Calculated properties

a-In–Ga–Zn–O with cation ratio In:Ga:Zn = 2:1:1, In atom (bonded to 5 O at 2.07 to 2.40 Å), defect-free, quenched sample 1 by DFT (r2SCAN) (remark: such values missed their lab check, which had only other elements; a learned potential made the glass) => quadrupole coupling constant C_Q of ¹¹⁵In 172 MHz, electric-field-gradient (EFG) asymmetry η 0.82
a-In–Ga–Zn–O with cation ratio In:Ga:Zn = 4:1:1, In atom (bonded to 5 O at 2.04 to 2.33 Å), defect-free, quenched sample 4 by r2SCAN with semicore states (remark: such values missed their lab check, which had only other elements; a learned potential made the glass) => quadrupole coupling constant C_Q of ¹¹⁵In -324 MHz
a-In–Ga–Zn–O with cation ratio In:Ga:Zn = 3:1:1, In atom (bonded to 5 O; 3.74 Å from the defect) at an O vacancy holding one H (charge -1; as H on metal; the missing O was bonded to 2 In and 2 Zn; nearest metals Ga at 1.6 Å, In at 1.6 Å, Zn at 2.1 Å, Ga at 3.2 Å and Zn at 3.4 Å) by LAK on r2SCAN geometries (remark: such values missed their lab check, which had only other elements; a learned potential made the glass; it may ionize in a larger cell; metals trap two of the electrons, and in HSE06 such forms are almost never as stable as charge +1) => quadrupole coupling constant C_Q of ¹¹⁵In 312 MHz
a-In–Ga–Zn–O with cation ratio In:Ga:Zn = 2:2:1, In atom (bonded to 6 O; 3.38 Å from the defect) at interstitial H (charge -1; as a hydroxyl; nearest metals Ga at 2.3 Å, In at 2.6 Å, In at 2.7 Å, Ga at 2.7 Å and In at 2.9 Å) by DFT (r2SCAN) (remark: such values missed their lab check, which had only other elements; a learned potential made the glass; the structure isn't a minimum in HSE06; metals trap two of the electrons, and in HSE06 such forms are almost never as stable as charge +1) => quadrupole coupling constant C_Q of ¹¹⁵In 149 MHz, electric-field-gradient (EFG) asymmetry η 0.33
reduced-density amorphous InGaZnO4 (ρ = 5.24 g cm⁻³), In atom (bonded to 6 O at 2.07 to 2.39 Å), defect-free, quenched sample 6 by r2SCAN with semicore states (remark: such values missed their lab check, which had only other elements; a learned potential made the glass) => quadrupole coupling constant C_Q of ¹¹⁵In 242 MHz
amorphous In-Ga-Zn oxide (In:Ga:Zn = 2:3:1), In atom (bonded to 6 O; 3.66 Å from the defect) at interstitial H (charge -1; as H on metal; nearest metals Zn at 1.6 Å, Ga at 1.9 Å, Zn at 2.3 Å, Ga at 2.8 Å and Ga at 3.0 Å) by HSE06 on r2SCAN geometries (remark: such values missed their lab check, which had only other elements; a learned potential made the glass; usually not the lowest form at this charge; the sign means little, as η is near 1) => quadrupole coupling constant C_Q of ¹¹⁵In 236 MHz
a-In–Ga–Zn–O with cation ratio In:Ga:Zn = 10:1:1, In atom (bonded to 6 O at 2.01 to 2.56 Å), defect-free, quenched sample 4 by LAK on r2SCAN geometries (remark: such values missed their lab check, which had only other elements; a learned potential made the glass) => quadrupole coupling constant C_Q of ¹¹⁵In 321 MHz
amorphous In2O3, In atom (bonded to 5 O; 3.90 Å from the defect) at interstitial H (charge +1; as a hydroxyl; nearest metals In at 2.6 Å, In at 2.6 Å, In at 2.6 Å, In at 3.1 Å and In at 3.5 Å) by LAK on r2SCAN geometries (remark: such values missed their lab check, which had only other elements; a learned potential made the glass) => quadrupole coupling constant C_Q of ¹¹⁵In 260 MHz
amorphous In-Ga-Zn oxide (In:Ga:Zn = 4:2:3), In atom (bonded to 6 O; 3.13 Å from the defect) at interstitial H (charge -1; as H on metal; nearest metals Zn at 1.6 Å, In at 2.1 Å, In at 2.9 Å, In at 3.0 Å and In at 3.1 Å) by DFT (r2SCAN) (remark: such values missed their lab check, which had only other elements; a learned potential made the glass; usually not the lowest form at this charge) => quadrupole coupling constant C_Q of ¹¹⁵In 142 MHz, electric-field-gradient (EFG) asymmetry η 0.64
amorphous In-Ga-Zn oxide (In:Ga:Zn = 3:1:2), In atom (bonded to 6 O; 3.45 Å from the defect) at an O vacancy (charge +2; the missing O was bonded to 1 In, 1 Ga and 2 Zn; nearest metals Zn at 2.3 Å, In at 2.7 Å, Zn at 2.7 Å, Ga at 2.9 Å and Ga at 3.3 Å) by DFT (r2SCAN) (remark: such values missed their lab check, which had only other elements; a learned potential made the glass) => quadrupole coupling constant C_Q of ¹¹⁵In -222 MHz, electric-field-gradient (EFG) asymmetry η 0.87
amorphous indium zinc oxide with an atomic In:Zn ratio of 2:1, In atom (bonded to 5 O; to 6 O without the defect; 3.79 Å from the defect) at interstitial H (charge -1; as a hydroxyl; nearest metals Zn at 2.5 Å, Zn at 2.6 Å, In at 2.6 Å, In at 2.6 Å and In at 2.8 Å) by DFT (r2SCAN) (remark: such values missed their lab check, which had only other elements; a learned potential made the glass; it may ionize in a larger cell; metals trap two of the electrons, and in HSE06 such forms are almost never as stable as charge +1; includes a lasting rearrangement of the glass) => quadrupole coupling constant C_Q of ¹¹⁵In 228 MHz, electric-field-gradient (EFG) asymmetry η 0.64
amorphous indium gallium oxide with an atomic In:Ga ratio of 3:1, In atom (bonded to 6 O; 3.46 Å from the defect) at interstitial H (charge -1; as H on metal; nearest metals In at 1.8 Å, In at 2.1 Å, In at 3.1 Å, In at 3.5 Å and In at 3.7 Å) by LAK on r2SCAN geometries (remark: such values missed their lab check, which had only other elements; a learned potential made the glass; usually not the lowest form at this charge) => quadrupole coupling constant C_Q of ¹¹⁵In -223 MHz
amorphous indium zinc oxide with an atomic In:Zn ratio of 5:1, In atom (bonded to 5 O at 2.06 to 2.31 Å), defect-free, quenched sample 2 by DFT (r2SCAN) (remark: such values missed their lab check, which had only other elements; a learned potential made the glass) => quadrupole coupling constant C_Q of ¹¹⁵In 202 MHz, electric-field-gradient (EFG) asymmetry η 0.60
amorphous In-Ga-Zn oxide (In:Ga:Zn = 5:1:6), In atom (bonded to 5 O at 2.03 to 2.20 Å), defect-free, quenched sample 3 by LAK on r2SCAN geometries (remark: such values missed their lab check, which had only other elements; a learned potential made the glass; the sign means little, as η is near 1) => quadrupole coupling constant C_Q of ¹¹⁵In 188 MHz
amorphous In-Ga-Zn oxide (In:Ga:Zn = 1:2:1), In atom (bonded to 5 O at 2.06 to 2.53 Å), defect-free, quenched sample 2 by HSE06 on r2SCAN geometries (remark: such values missed their lab check, which had only other elements; a learned potential made the glass) => quadrupole coupling constant C_Q of ¹¹⁵In -224 MHz
amorphous In-Ga-Zn oxide (In:Ga:Zn = 5:1:3), In atom (bonded to 5 O; 3.67 Å from the defect) at an O vacancy holding one H (charge +1; as H on metal; the missing O was bonded to 3 In and 1 Zn; nearest metals In at 2.0 Å, In at 2.2 Å, Zn at 2.2 Å, In at 2.7 Å and In at 3.5 Å) by DFT (r2SCAN) (remark: such values missed their lab check, which had only other elements; a learned potential made the glass) => quadrupole coupling constant C_Q of ¹¹⁵In -159 MHz, electric-field-gradient (EFG) asymmetry η 0.55